Q: What does G0W0@ωB97X-D3(BJ)//ωB97X-D3(BJ) give for gaseous Zr(OMe)4(NCMe) (name: (acetonitrile)tetramethoxozirconium) (remark: not checked against measurements)?
A: The BE of occupied level 7 (levels counted from the highest, degeneracies grouped) is 14.3 eV, the BE of occupied level 8 (levels counted from the highest, degeneracies grouped) is 14.5 eV, the BE of occupied level 9 (levels counted from the highest, degeneracies grouped) is 14.6 eV, the BE of occupied level 10 (levels counted from the highest, degeneracies grouped) is 14.8 eV, the BE of occupied level 11 (levels counted from the highest, degeneracies grouped) is 14.8 eV and the BE of occupied level 12 (levels counted from the highest, degeneracies grouped) is 15.5 eV.